L12-ordered PtFe$_3$ | LAK | magnetization M: 2.39 Bohr magnetons per atom; vs measured: saturation moment per atom = 2.2 μB (Cu3Au (L1_2) type, ordered, extrapolated to 0 K, magnetization)
Ba3ZrSn2O9 (space group P4/mmm), +2.4% biaxial strain in the (001) plane | DFT (PBEsol) | calculated band gap E$_g$: 0.93 eV